DFT results

Within PBEsol, NbIrP in P-62m is found to have a density of 12.26 g/cm³, an average nearest-neighbor distance of 2.384 Å, a lattice constant a of 6.193 Å, a unit-cell parameter c of 3.867 Å and a mean distance between the niobium site and the 15 closest atoms of 2.915 Å.
Within optB88-vdW, SnMoS4 in Pm is found to have a density of states N(E) averaged over approximately EF ± 0.2 eV of 0.420 states/eV per atom.
InAl2P2Sb in P3m1 was studied in PBEsol, where its E_f equals -0.24 eV atom⁻¹.
Within PBEsol, ordered MgSn0.5Si0.5N2 in I-42m (at 5 GPa) is found to have a lowest q = 0 optical phonon frequency ν_opt (minus sign if imaginary) of 199.9 1/cm, a lattice thermal conductivity at 300 K, averaged over x, y and z of 50.29 W/(m K), a κL (⊥ c, 300 K) of 54.05 W/(m K), a c-axis phonon thermal conductivity κph at T = 300 K of 42.77 W/(m K) and an isotopically pure lattice thermal conductivity κ_pure at 300 K, averaged over x, y and z of 56.03 W/(m K).
Within PET-MAD-S 1.6 (machine-learned potential), ordered Ge0.75Si0.25 in Pmma (-3% biaxial strain in the (010) plane) is found to have a strain energy per atom of 19.03 meV atom⁻¹ and an average of the two in-plane principal stresses (tension taken as positive) of -4.811 GPa.
AuAgCl6 in R-3 (-0.5% biaxial strain in the (0001) plane) was studied in CHGNet 0.3.0 (machine-learned potential), where its lowest q = 0 optical phonon frequency ν_opt (minus sign if imaginary) equals -96.10 1/cm.
Within r²SCAN, Cs2AgBr in P4/mmm (remark: without LO-TO splitting) is found to have a maximum zone-center phonon frequency (no LO-TO splitting) of 74 1/cm.
Within MACE-MPA-0 (machine-learned potential), SnGe2O6 in Ima2 (on the lattice of SnSi2O6) (remark: without LO-TO splitting) is found to have a maximum zone-center phonon frequency (no LO-TO splitting) of 939 1/cm.
Within PBEsol, Mg2B2C in C2/m is found to have a density of states N(E) averaged over approximately EF ± 0.4 eV of 0.150 states/eV per atom, a G_VRH of 21.69 GPa, a Young's modulus (Voigt–Reuss–Hill average) of 59.25 GPa, a highest Γ-point phonon frequency of the simulation cell of 1525 1/cm, a Poisson's ratio νH in the Hill approximation of 0.365 and an aggregate compressional wave velocity VP of 7.008 km/s.
Within HISS, yttrium disilicide in P6/mmm (+2.4% uniaxial strain along [1-100]) is found to have a lowest q = 0 optical phonon frequency ν_opt (minus sign if imaginary) of 100.8 1/cm.
Within PET-OMAD-S (machine-learned potential), Rb2Cd2SSe2 in C2/m is found to have a volume per atom of 30.6 Å3/atom.
Within r²SCAN, CaRuSn in P4/nmm is found to have a density of states N(E) averaged over approximately EF ± 0.2 eV of 0.360 states/eV per atom, an isotropically averaged Drude plasma energy of 2.067 eV, an intraband plasma frequency ωp (E ∥ ab) of 2.378 eV, a c-axis Drude plasma frequency of 1.228 eV, a bulk resistivity × MFP, directional mean of 43.82 10⁻¹⁶ Ω m² and a (ρλ)_ab of 34.14 10⁻¹⁶ Ω m².
Within PET-OMat-S (machine-learned potential), MgAuPd2 in P4/mmm is found to have an E_f of -0.55 eV atom⁻¹.
Within PBEsol, LiSn2I5 in C2 is found to have a volume per atom of 37.9 Å3/atom.
Ti2Fe3P2 in R3m was studied in r2SCAN0+SOC, where its theoretical bandgap energy equals 2.78 eV.
Within r²SCAN, ZrZn7 in Fm-3m is found to have a theoretical bandgap energy of 0.00 eV.